Computed values

r2SCAN meta-GGA run on orthorhombic YCuGa2 (Cmmm, orthorhombic) finished: magnetic moment per atom = 0.00 μ_B/atom
r2SCAN+rVV10 run on rhombohedral Sc3S2 (R-3m, rhombohedral) finished: magnetic moment per atom = 0.20 μ_B/atom
r2SCAN+rVV10 run on tetragonal BaPtSn3 (I4mm, tetragonal) finished: magnetic moment per atom = 0.00 μ_B/atom
r2SCAN meta-GGA run on cubic TiFe (Pm-3m, cubic) finished: magnetic moment per atom = 0.00 μ_B/atom
r2SCAN meta-GGA run on Sr3Ca3Ru4O14 (P1) (remark: the magnetic order is undecided) finished: magnetic moment per atom = 0.33 μ_B/atom
HSE06 hybrid DFT run on orthorhombic BaMoSiO6 (Fddd, orthorhombic) finished: magnetic moment per atom = 0.00 μ_B/atom
r2SCAN+U run on Mg24Ni7CoO32 (Pm-3m) finished: magnetic moment per atom = 0.02 μ_B/atom
r2SCAN meta-GGA run on monoclinic Zn3In2F8 (C2/m, monoclinic) finished: magnetic moment per atom = 0.00 μ_B/atom
revTPSS run on orthorhombic CaTi2N3 (Immm, orthorhombic) finished: magnetic moment per atom = 0.00 μ_B/atom
r2SCAN meta-GGA run on orthorhombic LaIrIn4 (Cmcm, orthorhombic) finished: magnetic moment per atom = 0.00 μ_B/atom
r2SCAN meta-GGA run on monoclinic IrS4 (C2/m, monoclinic) finished: magnetic moment per atom = 0.00 μ_B/atom
HSE06 hybrid DFT run on orthorhombic Ca3Cu12MgSn16O48 (Fmm2, orthorhombic) (remark: the magnetic order is undecided) finished: magnetic moment per atom = 0.15 μ_B/atom
r2SCAN+U run on orthorhombic In11VMo12O48 (Cmmm, orthorhombic) (remark: the magnetic order is undecided) finished: magnetic moment per atom = 0.19 μ_B/atom
r2SCAN meta-GGA run on TbRhSn (P-62m) (remark: 4f moments left out) finished: magnetic moment per atom = 0.00 μ_B/atom
r2SCAN+rVV10 run on ilmenite ZnSnO3 finished: magnetic moment per atom = 0.00 μ_B/atom
HSEsol run on Sr24Hf3VO32 (P4/mmm) (remark: the magnetic order is undecided) finished: magnetic moment per atom = 0.02 μ_B/atom